Simulation summary

Crystal & Case & Theory & Remark & Pairing energy for $\mathrm{Sn_{Ga}}^{+1}$ + $\mathrm{V_{Ga}}^{+1}$ ⇌ ($\mathrm{Sn_{Ga}}$-$\mathrm{V_{Ga}}$)$^{+2}$ (> 0 is attractive) [eV] \\
\hline
monoclinic Ga$_{2}$O$_{3}$ & $\mathrm{Sn_{Ga}}$-$\mathrm{V_{Ga}}$ & r2SCAN & Sn_Ga–v_Ga(+2) can rearrange into a lower defect; the host may rearrange around Sn_Ga–v_Ga(+2); Sn_Ga–v_Ga can rearrange into a lower defect; v_Ga(+1) can rearrange into a lower defect; the host may rearrange around v_Ga(+1); v_Ga can rearrange into a lower defect & 0.37 \\